When rhombohedral BaAl₂ZrO₆ [R32] is calculated with vdW-DF-C09, the hole effective mass (harmonic mean over directions) is 1.015 m₀.
We ran PBE+D3(BJ) on hexagonal B₄N₃P [P6̄m2] and found that its E_f is -0.26 eV atom⁻¹.
When Ba2ZrNbO6 [P4/mmm] (-3% uniaxial strain along [001]) is calculated with PBE, the density of states within about 0.2 eV of the Fermi energy is 0.216 states/eV per atom, the energy relative to the unstrained structure is 11.70 meV atom⁻¹ and the uniaxial stress σ (positive in tension) is -8.766 GPa.
We ran PBE on cubic indium [Pm3̄m] and found that its density of states within about 0.2 eV of the Fermi energy is 0.579 states/eV per atom, its mean Fermi speed is 12.85 10⁵ m/s, its stiffness matrix element C11 is 69.27 GPa, its stiffness matrix element C12 is 10.67 GPa and its stiffness matrix element C44 is -6.24 GPa.